Sc2Pt3Cu3 (Pmmm)
functional: r2SCAN meta-GGA
imaginary part of the interband dielectric function at 0.5 eV: 43
imaginary part of the interband dielectric function at 0.75 eV: 23
imaginary part of the interband dielectric function at 1 eV: 24
imaginary part of the interband dielectric function at 1.25 eV: 32
imaginary part of the interband dielectric function at 1.5 eV: 35
imaginary part of the interband dielectric function at 2 eV: 26